Q: What does DFT-r2SCAN give for Ca4Mg (P-421c)?
A: The ΔHf is 0.0 eV/atom.

Q: What does LAK give for TiPdGe (P-62m) (remark: doubtful: it includes the strain energy of another functional's geometry)?
A: The ΔHf is -0.6 eV/atom.

Task: estimate the DFT-PBEsol result for Ni substituting for Cu in Sc4Rh2AuCu (R-3m) (1 in 4).
Answer: N(E) within ~0.4 eV of EF 0.631 states/eV per atom

Task: estimate the PET-OMAD-S (machine-learned potential) result for the (010) surface of MgCd3S3Se (Cm) (8.3 Å film).
Answer: surface energy per unit area 0.4 J m-2

Task: estimate the DFT-HSE06 result for a neutral Cu vacancy in CaY2Cu6 (P6/mmm) (27-atom cell, chemical potentials of the pure elements) (remark: doubtful: it includes the strain energy of another functional's geometry).
Answer: defect formation enthalpy ΔHf 0.6 eV

Q: What does mBEEF give for the RuPdGa2 (110) surface (P4/mmm) (slab thickness = 10.8 Å)?
A: The E_vac − EF is 4.9 eV.

Task: estimate the BLYP result for Pb replacing Li (6-fold site) in Li4NCl (C2/m) (ε_biaxial = -1.5%, strain plane (10-10) in the ordered-cell basis, doping level 1/16).
Answer: cell spin magnetic moment 1 μB and maximum local spin moment 0.383 μB

Task: estimate the SevenNet-l3i5+D3(BJ) (machine-learned potential) result for InRhO3 (Pnma).
Answer: average volume per atom 11 Å³ per atom

Q: What does DFT-r2SCAN give for the (100) surface of In3GaAl2N6 (C2) (5.0 Å film)?
A: The surface energy per unit area is 2.0 J m-2.

Task: estimate the DFT-PBEsol result for the MnGaSi (110) surface (I4/mmm) (slab thickness = 8.3 Å).
Answer: magnetic moment 0.4 μB/atom

Q: What does DFT-HSE06 give for the Cs2Pb2STe2 (010) surface (C2/m) (slab thickness = 10.5 Å)?
A: The surface energy per unit area is 0.1 J m-2.

Q: What does mBEEF give for a (110) surface slab of La3AuZn2 (~8 Å thick, outermost Au replaced by Hg)?
A: The E_vac − EF is 3.3 eV.

Q: What does DFT-r2SCAN give for a neutral Sn vacancy in Y3PtGa3Sn2 (P31m) (27-atom cell)?
A: The N(E) within ~0.4 eV of EF is 0.426 states/eV per atom.

Q: What does AM05 give for a neutral Tl vacancy in LiTl2GaF6 (P-3m1) (30-atom cell, chemical potentials of the pure elements) (remark: doubtful: it includes the strain energy of another functional's geometry)?
A: The defect formation enthalpy ΔHf is 3.4 eV.

Task: estimate the mTASK result for Pb substituting for In (site 2 of 2) in TlIn4I5 (C2/m) (1 in 12).
Answer: calculated maximum bandgap in the neighbourhood of the Fermi energy 2.339 eV and calculated occupied-unoccupied gap 0.000 eV

Q: What does rVV10 give for a nanosheet of ZrMoSe4 (Cm) (1-layer)?
A: The CBM depth below vacuum is 5.6 eV.

Task: estimate the LDA+U result for the ilmenite NiTiO3 (11-20) surface (slab thickness = 5.0 Å) (remark: not the ground state).
Answer: ionization energy 6.7 eV

Q: What does PET-MAD-S 1.6+D3(BJ) (machine-learned potential) give for Bi2Sb2S3Te3 (P2/m)?
A: The frequency of the lowest Γ-point optical mode (negative values denote imaginary frequencies) is 26.65 cm⁻¹.

Task: estimate the DFT-HSE06 result for ZnCoTe2O6 (P21/c).
Answer: ΔHf -1.2 eV/atom

Task: estimate the DFT-r2SCAN result for the AgInSe2 (11-20) surface (P3m1) (slab thickness = 8.6 Å).
Answer: ionization energy 5.7 eV

Task: estimate the DFT (LDA) result for a neutral C vacancy (next to 1 Mo, 4 Ti and 1 V) in Ti6VMoC4 (R3m) (periodic cell with 24 atoms).
Answer: N(E) within ~0.4 eV of EF 0.820 states/eV per atom

Q: What does DFT-PBEsol give for a neutral Ge vacancy (site 2 of 3) in Ba2MgAl3Ge4 (P-4m2) (30-atom cell)?
A: The N(E) within ~0.4 eV of EF is 0.310 states/eV per atom.

Q: What does DFT-PBEsol give for neutral interstitial Nb in Nb2AuC (R-3m) (28-atom cell, chemical potentials of the pure elements)?
A: The defect formation enthalpy ΔHf is 2.3 eV.

Task: estimate the vdW-DF2 result for Cl substituting for F in ScF3 (Pm-3m) (1 in 24).
Answer: energy of substitution 2.5 eV